At the HSE06 ΔSCF on r2SCAN+rVV10 geometries level, a surface O atom (bonded to Si, and to Hf of the adsorbate; 0.3 Å below the adsorbate-free surface's top heavy atom) beside the adsorbed product of the step O-HfCl3* + H2Se → O-HfCl2(SeH)* + HCl (earlier: HfCl4 binds at O-H and loses Cl as HCl) on hydroxylated α-cristobalite SiO2(101) (single silanols, 4.9 OH/nm²) (surface concentration Γ = 0.61 nm⁻²) (remark: its lab check passed, but had no case like this; the product may have lower forms) shows an O 1s binding energy (referenced to the vacuum level of the adsorbate-free surface, calibrated to one measured line) of 537.14 eV and a ΔBE(O 1s) vs. the substrate peak of -0.81 eV.